Calculated properties

DFT-r2SCAN run on amorphous mixed oxide of indium, gallium and zinc in the atomic proportions 3:1:1, O atom (bonded to 2 In and 1 Ga; 2.99 Å from the defect) at an O vacancy holding one H (charge -1; as H on metal; the missing O was bonded to 3 In and 1 Zn; nearest metals In at 2.0 Å, Zn at 2.2 Å, In at 2.3 Å, In at 2.3 Å and Ga at 3.0 Å) (remark: not checked against measurements; a learned potential made the glass; it may ionize in a larger cell; metals trap two of the electrons, and in HSE06 such forms are almost never as stable as charge +1; includes a lasting rearrangement of the glass; without the cell's charged background, about 0.2 eV higher per unit of positive charge; with the core hole its sign may differ) finished: initial-state O 1s core-level shift (CLS) from the mean O binding energy in the defect-free film = -0.48 eV, initial-state O 1s core-level binding energy shift relative to the same atom in the defect-free structure = -0.35 eV
DFT-r2SCAN run on amorphous indium gallium oxide with an atomic In:Ga ratio of 3:1, O atom (bonded to 2 In and 1 Ga; 3.40 Å from the defect) at an O vacancy (charge 0; the missing O was bonded to 2 In and 1 Ga; nearest metals In at 1.6 Å, Ga at 1.6 Å, In at 2.3 Å, In at 3.2 Å and Ga at 3.5 Å) (remark: not checked against measurements; a learned potential made the glass; with the core hole its sign may differ) finished: initial-state O 1s core-level shift (CLS) from the mean O binding energy in the defect-free film = 0.13 eV, initial-state O 1s core-level binding energy shift relative to the same atom in the defect-free structure = 0.07 eV
DFT-r2SCAN run on amorphous Ga-Zn oxide (Ga:Zn = 2:1), O atom (bonded to 3 Ga; 2.96 Å from the defect) at interstitial H (charge +1; as a hydroxyl; nearest metals Zn at 2.4 Å, Ga at 2.4 Å, Ga at 2.6 Å, Zn at 2.6 Å and Ga at 2.8 Å) (remark: not checked against measurements; a learned potential made the glass; includes a lasting rearrangement of the glass; without the cell's charged background, about 0.2 eV higher per unit of positive charge; with the core hole its sign may differ) finished: initial-state O 1s core-level shift (CLS) from the mean O binding energy in the defect-free film = -0.10 eV, initial-state O 1s core-level binding energy shift relative to the same atom in the defect-free structure = 0.03 eV
DFT-r2SCAN run on amorphous mixed oxide of indium, gallium and zinc in the atomic proportions 5:1:6, O atom (bonded to 2 In and 1 Zn; 3.76 Å from the defect) at an O vacancy (charge 0; the missing O was bonded to 3 In and 1 Zn; nearest metals Zn at 1.6 Å, In at 2.1 Å, In at 2.3 Å, In at 2.8 Å and In at 2.9 Å) (remark: not checked against measurements; a learned potential made the glass; with the core hole its sign may differ) finished: initial-state O 1s core-level shift (CLS) from the mean O binding energy in the defect-free film = -0.42 eV, initial-state O 1s core-level binding energy shift relative to the same atom in the defect-free structure = -0.02 eV
DFT-r2SCAN run on amorphous In-Ga-Zn oxide (In:Ga:Zn = 4:1:1), O atom (neighbours Ga at 1.80 Å (which has 4 O), In at 2.08 Å (5 O), In at 2.11 Å (6 O)), defect-free, quenched sample 5 (remark: not checked against measurements; a learned potential made the glass) finished: initial-state O 1s core-level shift (CLS) from the mean O binding energy in the defect-free film = 0.03 eV
DFT-r2SCAN run on amorphous gallium zinc oxide with an atomic Ga:Zn ratio of 1:2, O atom (bonded to 4 Zn; 3.53 Å from the defect) at an O vacancy (charge +2; the missing O was bonded to 2 Ga and 2 Zn; nearest metals Zn at 2.1 Å, Ga at 2.5 Å, Ga at 2.6 Å, Ga at 2.6 Å and Zn at 2.7 Å) (remark: not checked against measurements; a learned potential made the glass; without the cell's charged background, about 0.2 eV higher per unit of positive charge; with the core hole its sign may differ) finished: initial-state O 1s core-level shift (CLS) from the mean O binding energy in the defect-free film = 0.08 eV, initial-state O 1s core-level binding energy shift relative to the same atom in the defect-free structure = 0.15 eV
DFT-r2SCAN run on amorphous In-Ga-Zn oxide (In:Ga:Zn = 5:1:3), O atom (bonded to 2 In and 1 Zn; to 3 In and 1 Zn without the defect; 3.88 Å from the defect) at interstitial H (charge +1; as a hydroxyl; nearest metals Zn at 2.4 Å, Ga at 2.4 Å, In at 2.4 Å, In at 2.5 Å and Zn at 2.6 Å) (remark: not checked against measurements; a learned potential made the glass; without the cell's charged background, about 0.2 eV higher per unit of positive charge; with the core hole its sign may differ) finished: initial-state O 1s core-level shift (CLS) from the mean O binding energy in the defect-free film = -0.30 eV, initial-state O 1s core-level binding energy shift relative to the same atom in the defect-free structure = -0.20 eV
DFT-r2SCAN run on amorphous indium zinc oxide with an atomic In:Zn ratio of 2:1, O atom (bonded to 3 In; 2.56 Å from the defect) at an O vacancy holding one H (charge +1; as H on metal; the missing O was bonded to 4 In and 1 Zn; nearest metals Zn at 2.1 Å, In at 2.3 Å, In at 2.3 Å, In at 2.5 Å and In at 2.7 Å) (remark: not checked against measurements; a learned potential made the glass; without the cell's charged background, about 0.2 eV higher per unit of positive charge; with the core hole its sign may differ) finished: initial-state O 1s core-level shift (CLS) from the mean O binding energy in the defect-free film = 0.41 eV, initial-state O 1s core-level binding energy shift relative to the same atom in the defect-free structure = 0.24 eV
DFT-r2SCAN run on amorphous indium gallium oxide with an atomic In:Ga ratio of 1:1, O atom (bonded to 3 In; 3.36 Å from the defect) at an O vacancy holding one H (charge +1; as H on metal; the missing O was bonded to 3 In and 1 Ga; nearest metals Ga at 1.9 Å, In at 2.3 Å, In at 2.6 Å, In at 2.7 Å and Ga at 3.6 Å) (remark: not checked against measurements; a learned potential made the glass; without the cell's charged background, about 0.2 eV higher per unit of positive charge; with the core hole its sign may differ) finished: initial-state O 1s core-level shift (CLS) from the mean O binding energy in the defect-free film = -0.61 eV, initial-state O 1s core-level binding energy shift relative to the same atom in the defect-free structure = 0.16 eV
DFT-r2SCAN run on amorphous mixed oxide of indium, gallium and zinc in the atomic proportions 1:3:6, O atom (bonded to 2 In and 2 Zn; 3.06 Å from the defect) at interstitial H (charge -1; as a hydroxyl; nearest metals Ga at 2.5 Å, Zn at 2.5 Å, In at 3.0 Å, In at 3.0 Å and Ga at 3.0 Å) (remark: not checked against measurements; a learned potential made the glass; it may ionize in a larger cell; metals trap two of the electrons, and in HSE06 such forms are almost never as stable as charge +1; without the cell's charged background, about 0.2 eV higher per unit of positive charge; with the core hole its sign may differ) finished: initial-state O 1s core-level shift (CLS) from the mean O binding energy in the defect-free film = -0.26 eV, initial-state O 1s core-level binding energy shift relative to the same atom in the defect-free structure = 0.09 eV
DFT-r2SCAN run on amorphous mixed oxide of indium, gallium and zinc in the atomic proportions 1:1:2, O atom (bonded to 1 In and 2 Ga; 2.95 Å from the defect) at an O vacancy with one H 3.4 Å away (charge -1; as H on metal; the missing O was bonded to 1 Ga and 3 Zn; the metals nearest to the vacant site are Zn at 1.5 Å, Ga at 1.6 Å, Zn at 2.8 Å, Zn at 3.3 Å and Zn at 3.4 Å) (remark: not checked against measurements; a learned potential made the glass; metals trap two of the electrons, and in HSE06 such forms are almost never as stable as charge +1; without the cell's charged background, about 0.2 eV higher per unit of positive charge; with the core hole its sign may differ) finished: initial-state O 1s core-level shift (CLS) from the mean O binding energy in the defect-free film = 0.51 eV, initial-state O 1s core-level binding energy shift relative to the same atom in the defect-free structure = 0.25 eV
DFT-r2SCAN run on amorphous In-Zn oxide (In:Zn = 1:3), O atom (bonded to 1 In and 2 Zn; 3.90 Å from the defect) at interstitial H (charge -1; as a hydroxyl; nearest metals Zn at 2.4 Å, Zn at 2.4 Å, Zn at 2.7 Å, Zn at 2.8 Å and Zn at 2.9 Å) (remark: not checked against measurements; a learned potential made the glass; it may ionize in a larger cell; metals trap two of the electrons, and in HSE06 such forms are almost never as stable as charge +1; includes a lasting rearrangement of the glass; without the cell's charged background, about 0.2 eV higher per unit of positive charge; with the core hole its sign may differ) finished: initial-state O 1s core-level shift (CLS) from the mean O binding energy in the defect-free film = -0.41 eV, initial-state O 1s core-level binding energy shift relative to the same atom in the defect-free structure = -0.09 eV
DFT-r2SCAN run on amorphous mixed oxide of indium, gallium and zinc in the atomic proportions 2:3:1, O atom (neighbours Ga at 1.81 Å (which has 4 O), In at 2.11 Å (6 O), In at 2.15 Å (5 O)), defect-free, quenched sample 8 (remark: not checked against measurements; a learned potential made the glass) finished: initial-state O 1s core-level shift (CLS) from the mean O binding energy in the defect-free film = 0.20 eV
DFT-r2SCAN run on amorphous indium gallium oxide with an atomic In:Ga ratio of 1:5, O atom (bonded to 1 In and 3 Ga; to 1 In and 2 Ga without the defect; 3.57 Å from the defect) at interstitial H (charge -1; as a hydroxyl; nearest metals Ga at 2.5 Å, Ga at 2.5 Å, Ga at 2.6 Å, Ga at 2.6 Å and Ga at 3.0 Å) (remark: not checked against measurements; a learned potential made the glass; metals trap two of the electrons, and in HSE06 such forms are almost never as stable as charge +1; without the cell's charged background, about 0.2 eV higher per unit of positive charge; with the core hole its sign may differ) finished: initial-state O 1s core-level shift (CLS) from the mean O binding energy in the defect-free film = -0.70 eV, initial-state O 1s core-level binding energy shift relative to the same atom in the defect-free structure = -0.11 eV
DFT-r2SCAN run on amorphous gallium zinc oxide with an atomic Ga:Zn ratio of 1:5, O atom (bonded to 4 Zn; 2.72 Å from the defect) at interstitial H (charge -1; as H on metal; nearest metals Zn at 1.6 Å, Zn at 1.8 Å, Zn at 3.0 Å, Zn at 3.0 Å and Zn at 3.2 Å) (remark: not checked against measurements; a learned potential made the glass; usually not the lowest form at this charge; without the cell's charged background, about 0.2 eV higher per unit of positive charge; with the core hole its sign may differ) finished: initial-state O 1s core-level shift (CLS) from the mean O binding energy in the defect-free film = 0.25 eV, initial-state O 1s core-level binding energy shift relative to the same atom in the defect-free structure = -0.13 eV
DFT-r2SCAN run on amorphous mixed oxide of indium, gallium and zinc in the atomic proportions 3:2:1, O atom (bonded to 3 In and 1 Zn; 3.99 Å from the defect) at an O vacancy (charge 0; the missing O was bonded to 4 In; nearest metals In at 1.7 Å, In at 2.1 Å, In at 2.1 Å, In at 2.3 Å and Ga at 3.3 Å) (remark: not checked against measurements; a learned potential made the glass; with the core hole its sign may differ) finished: initial-state O 1s core-level shift (CLS) from the mean O binding energy in the defect-free film = -0.22 eV, initial-state O 1s core-level binding energy shift relative to the same atom in the defect-free structure = 0.03 eV